An inhibitor layer of aniline (bound by aniline → C6H6N* + H*, opening a bond of the surface) on Si0.5Ge0.5(100) with OH on each dimer's Si and H on its Ge, on alternate sides of the row (A = 1.22 nm² per cell) was studied in optB88-vdW//r2SCAN+rVV10 (remark: r2SCAN+rVV10 missed its lab check on layers' densities and losses; this layer may not form), where its reaction energy per added molecule (from 0 to 0.8 per nm²) equals -0.96 eV.

Within RPBE//r2SCAN+rVV10, an inhibitor layer of (tert-butyl)(dimethylamino)dimethylsilane (bound by SiMe2(tBu)(NMe2) → SiC8H20N* + ½ H2) on Ru(0001) (clean surface) (A = 1.57 nm² per cell) (remark: r2SCAN+rVV10 missed its lab check on layers' densities and losses) is found to have a reaction energy per added molecule (from 0 to 0.6 per nm²) of 0.83 eV.